Computed values

| crystal | symmetry | observed | method | result |
|---|---|---|---|---|
| cubic RuPdBe$_{2}$ | Fm$\bar{3}$m | - | PBEsol with the coupling to phonons | linear specific heat coefficient 5.80 mJ/(mol K²) |
| monoclinic thallium antimony sulfide | C2/c | TlSbS2 (weissbergite, P-1): density 5.79 g/cm³ | DFT (r2SCAN) | mass density 5.70 g/cc; formation energy with respect to competing phases 18 meV/atom; crystal binding energy relative to isolated atoms 3.04 eV/atom |